Within ωB97M-V/SMD//B3LYP-D4 with no outer waters, [MoO2(C2HO4)(C2H2O4)(C2O4)]⁻(aq) (distorted octahedral, singlet, ligand bound by 4 carboxyl O, protonated at carboxyl O ×3; ligand, in any protonation state: oxalate) is found to have an IAO partial charge of Mo of 1.89 e, an IAO fragment charge of the C2HO4 ligand of -0.58 e, an IAO fragment charge of the C2H2O4 ligand of 0.02 e, an IAO fragment charge of the C2O4 ligand of -1.25 e, a mean IAO charge per oxido ligand of -0.54 e and a q_IAO(most positive H) of 0.445 e.